Computed values

MgZrCo (Cmcm) was studied in r²SCAN, where its largest spin moment within a sphere equals 0.92 μB.
NiCo14Cr (P4/mmm) was studied in r²SCAN, where its mean Bader charge (Cr) equals 0.71 e, its mean Bader charge (Co) equals -0.04 e and its mean Bader charge (Ni) equals -0.17 e.